First-principles data

rhombohedral MgZnO2 [R-3m, no. 166] (+1.2% uniaxial strain along [0001]) was studied in r2SCAN, where its CBM effective mass equals 0.28 m_e.